Simulation summary

MgZnS2 (#115) by Boltzmann equation in r2SCAN => share of the lattice thermal conductivity that is tunnelling between modes at 300 K by the Boltzmann equation in r2SCAN 0.51 %, ratio of the best direction's lattice thermal conductivity to the worst's at 300 K by the Boltzmann equation in r2SCAN 1.26, lattice thermal conductivity in its worst direction at 300 K by the Boltzmann equation in r2SCAN 15.10 W/(m K), mean width of the phonons, as a share of their frequency, in r2SCAN at 300 K 1.0 %, mean lattice thermal conductivity at 300 K by the Boltzmann equation in r2SCAN 17.67 W/(m K)
Zr4AlGe (#97), (201) facet by r2SCAN => work function 3.61 eV
Sc4Ni7Si6 (Im-3m) by phonons alone in r2SCAN, at 300 K => mean free path of electrons at 300 K in r2SCAN, with any correction for spin-orbit coupling 2.4 nm, phonon-limited resistivity at 300 K 108.56 μΩ cm
MgZr2 (#166), (0001) facet by r2SCAN+rVV10 => work function 3.18 eV